Computed values

3R-WSe2 in R3m, No. 160 by GW (G₀W₀@PBE) → calculated band-gap energy 1.20 eV [experiment: WSe2 (phase not stated): band gap 1.2 eV (multilayer, approximate)]
trigonal ordered Mg0.5Zn0.5Se in P3m1, No. 156 by HSE06@PBE → calculated band-gap energy 2.64 eV